{"compound": "NaTbSe2", "space_group": "R-3m", "system": "at 300 K", "method": "r²SCAN+rVV10", "κL along a in a single 100 nm grain [W/m-K]": 3.9, "lattice thermal conductivity along the b axis within a single 100 nm grain [W/m-K]": 3.9, "phonon thermal conductivity in the c direction inside one 100 nm grain [W/m-K]": 1.2}